Simulation summary

Crystal; Space group; System; Functional; Remark; Result
RbCa4AsO3; P-6m2; -1.6% axial strain in the [0001] direction; GGA-PBE; -; "lowest Γ-point phonon frequency excluding acoustic modes (imaginary reported as negative) -29.90 1/cm; relative permittivity ε_r (electronic contribution, averaged over directions) 4.335; n_∞ (orientational average) 2.082"
antiferrodistortive SrTiO3; -; +1% axial strain in the [001] direction; rigid-ion Morse (force field); doubtful: the result may have an error that comes from the set-up or the analysis; lowest Γ-point phonon frequency excluding acoustic modes (imaginary reported as negative) 167.0 1/cm
TiW6; Fmmm; -; GFN1-xTB (tight binding); -; lowest Γ-point phonon frequency excluding acoustic modes (imaginary reported as negative) 42.81 1/cm
In2BSb3; Imm2; -; GGA-PBEsol; -; lowest Γ-point phonon frequency excluding acoustic modes (imaginary reported as negative) 32.42 1/cm
PtRu5; P-3m1; -; MACE-MPA-0 (machine-learned potential); -; lowest Γ-point phonon frequency excluding acoustic modes (imaginary reported as negative) 63.51 1/cm
cubic BaTiO3; Pm-3m; -1.6% biaxial strain in the (001) plane; rigid-ion Morse (force field); -; lowest Γ-point phonon frequency excluding acoustic modes (imaginary reported as negative) 194.6 1/cm
EuAl4; I4/mmm; -; GGA-PBEsol; -; lowest Γ-point phonon frequency excluding acoustic modes (imaginary reported as negative) 94.26 1/cm
ordered AlP0.5As0.5; P3m1; -; DFT-LDA; -; "lowest Γ-point phonon frequency excluding acoustic modes (imaginary reported as negative) 49.13 1/cm; relative permittivity ε_r (electronic contribution, averaged over directions) 8.862; n_∞ (orientational average) 2.977; optical anisotropy Δn (n_e − n_o) -0.001"
SrAg2Si2; I4/mmm; (001) in-plane biaxial strain of -2%; GGA-PBEsol; -; lowest Γ-point phonon frequency excluding acoustic modes (imaginary reported as negative) 98.91 1/cm
As2Sb2S3Te3; Cm; -; PET-OMat-S (machine-learned potential); doubtful: it relaxed to a cell whose proportions differ from the given one's by over 8%; lowest Γ-point phonon frequency excluding acoustic modes (imaginary reported as negative) -56.08 1/cm
GdHgPb; P6_3/mmc; -; PET-OMat-S (machine-learned potential); -; lowest Γ-point phonon frequency excluding acoustic modes (imaginary reported as negative) -40.50 1/cm
alumotantite (AlTaO4); -; (010)-plane biaxial strain: +1.6%, cell clamped out of plane; MACE-MPA-0 (machine-learned potential); -; lowest Γ-point phonon frequency excluding acoustic modes (imaginary reported as negative) 72.54 1/cm
Li2ClF; P4/mmm; -; PET-OMAD-S (machine-learned potential); -; lowest Γ-point phonon frequency excluding acoustic modes (imaginary reported as negative) -261.4 1/cm
TaVW2; P2/m; -; GGA-PBE; -; lowest Γ-point phonon frequency excluding acoustic modes (imaginary reported as negative) 131.8 1/cm
Pt2Ni2GeSi3; Pm; -; MACE-MPA-0 (machine-learned potential); -; lowest Γ-point phonon frequency excluding acoustic modes (imaginary reported as negative) 72.53 1/cm
hcp Mg; -; -; GGA-PBE; -; lowest Γ-point phonon frequency excluding acoustic modes (imaginary reported as negative) 163.7 1/cm
InGaAlP3; P3m1; -; r²SCAN; -; lowest Γ-point phonon frequency excluding acoustic modes (imaginary reported as negative) 63.20 1/cm
Ru4GeSi3; R3; +3.6% biaxial strain in the (11-20) plane, other dimensions held; PET-MAD-S 1.6+D3(BJ) (machine-learned potential); -; lowest Γ-point phonon frequency excluding acoustic modes (imaginary reported as negative) 119.0 1/cm
Ga2NP; P3m1; -; GGA-PBEsol; -; lowest Γ-point phonon frequency excluding acoustic modes (imaginary reported as negative) 89.76 1/cm
WP2; P6_3/mmc; -; GGA-PBE; -; lowest Γ-point phonon frequency excluding acoustic modes (imaginary reported as negative) 72.77 1/cm
Pb2ZrTiO6; P4/mmm; -; MACE-MPA-0 (machine-learned potential); -; lowest Γ-point phonon frequency excluding acoustic modes (imaginary reported as negative) -214.4 1/cm
tetragonal LaC2; I4/mmm; at a pressure of 6 GPa; SevenNet-0 (machine-learned potential); -; lowest Γ-point phonon frequency excluding acoustic modes (imaginary reported as negative) 208.6 1/cm
LaAgO2; R-3m; -; r²SCAN; -; lowest Γ-point phonon frequency excluding acoustic modes (imaginary reported as negative) 84.82 1/cm
matlockite-type SrFCl; P4/nmm; -; MACE-MPA-0 (machine-learned potential); -; lowest Γ-point phonon frequency excluding acoustic modes (imaginary reported as negative) 94.28 1/cm